Simulation summary

r2SCAN+D3(BJ)-ATM predicts that LaScTaNbO8 [Cm] (1/1 SL) (remark: doubtful) has an effective mass of electrons of 1.60 m₀.